Simulation summary

Within DFT (PBEsol), an isolated N adatom on the bare GaAs(110) surface (remark: the same calculation in r2SCAN+rVV10 missed its lab check on barriers; the adatom is metastable, as it's lower once it enters or rearranges the surface; it may sink or react before it hops) is found to have an Ed (hopping, easiest direction) of 0.960 eV and an activation energy for adatom hopping in the second easiest direction of 1.868 eV.
an isolated Ti adatom on Ti(0001) biaxially stretched by 1.5% was studied in RPBE (remark: not checked against measurements), where its Ed (hopping, easiest direction) equals 0.064 eV.